First-principles data

Compound  System  Theory  Result
the first intermediate in the aqueous cleavage of the In-O bond of In(OH)2(H2O)-OSi(OH)3 (a cluster model of a silicate of In) by H3PO4  3 further explicit waters, etchant at 1 mol/L, a path on which the metal first binds the new group; at this point: with the bond whole and a new group other than water on the metal  ωB97M-V/SMD//B3LYP-D4  Wiberg bond order between the central In and the leaving O 0.44; intrinsic atomic orbital partial charge on the central indium atom 1.60 e; charge of the departing O atom in the intrinsic atomic orbital basis -1.05 e
first transition state of H₂O₂-mediated In-O bond cleavage in the In₂O₃ cluster model In(OH)₂(H₂O)-OIn(OH)₂(H₂O) in water, keeping the O-O bond of H₂O₂ intact  3 further explicit waters, etchant at 1 mol/L, a path on which the metal first binds the new group; at this point: In-O forms and H transfer  ωB97M-V/SMD//B3LYP-D4  Wiberg bond order between the central In and the leaving O 0.36; intrinsic atomic orbital partial charge on the central indium atom 1.53 e; charge of the departing O atom in the intrinsic atomic orbital basis -0.91 e; Wiberg bond order (WBO) of the forming indium–oxygen bond 0.26
third transition state in the aqueous cleavage of the In-O bond of In(OH)2(H2O)-OGa(OH)2(H2O) (a cluster model of an oxide of In, Ga, Zn or Sn, such as IGZO or ITO) by oxalic acid  3 further explicit waters, etchant at 1 mol/L, a path on which the metal first binds the new group; at this point: In-O breaks  ωB97M-V/SMD//B3LYP-D4  Wiberg bond order between the central In and the leaving O 0.11
TS1 for In–O bond cleavage in In(OH)F(H₂O)-OIn(OH)₂(H₂O) (In₂O₃ cluster model) by aqueous HF₂⁻  3 further explicit waters, etchant at 1 mol/L, a path on which the metal first binds the new group; at this point: In-F forms  ωB97M-V/SMD//B3LYP-D4  Wiberg bond order between the central In and the leaving O 0.38; intrinsic atomic orbital partial charge on the central indium atom 1.61 e; charge of the departing O atom in the intrinsic atomic orbital basis -0.90 e; Wiberg bond order (WBO) of the forming indium–fluorine bond 0.11